DFT results

Bi$_2$SbScSe$_2$Te$_4$ in Pm, 2D sheet, 1-layer-thick film
functional: DFT (LDA)
calculated lowest direct bandgap: 1.131 eV

PtSSe in P2$_1$/m, 2D sheet, 1-layer-thick film
functional: rev-vdW-DF2
EA: 4.5 eV